DFT results

K (Im-3m), Rb substituting for K, 1 in 32 | PBE | lattice constant a: 5.252 Å | mean distance from the doped site to its 8 nearest neighbours: 4.608 Å | change in volume per atom: 0.761 %
L12 Ni3Mn | PBEsol | density of states within about 0.2 eV of the Fermi level: 1.063 states/eV per atom | spin polarisation near the Fermi level: 8.39 % | largest spin moment on one atom: 2.992 μB [experiment: ordered moment 3.15 μB (for Mn, atomically ordered alloy, approximate value)]
Ba2LaNbO6 (C2/m), (010) surface, 6.1 Å film | SevenNet-l3i5 (machine-learned potential) | surface energy: 0.77 J/m2
LuAuSn (F-43m, cubic), (110) face, 11.8 Å film | r2SCAN (remark: doubtful: it includes the strain energy of another functional's geometry) | surface energy: 1.39 J/m2